r2SCAN gives W (P42/mnm) (no spin) a crystal density of 18.86 g/cm^3, a cohesive energy of 7.76 eV atom⁻¹ and a total density of states (TDOS) at EF of 0.611 per eV per atom. When W (Im-3m) is measured, the density is 19.3 g/cm³ (bulk) and the cohesive energy is 8.66 eV per atom.